Simulation summary

HSE06 run on rhombohedral BiIn2Te (R-3m) finished: c13 = 38.13 GPa, c33 = 69.33 GPa, c44 = 24.87 GPa, νH = 0.328, aggregate compressional wave velocity VP = 3.049 km/s, speed of sound (shear waves, polycrystal) = 1.542 km/s
BEEF-vdW run on tetragonal Cu4Zr6TiSc (I4mm), +1.2% biaxial strain in the (001) plane finished: density of states within about 0.4 eV of the Fermi energy = 0.777 states/eV per atom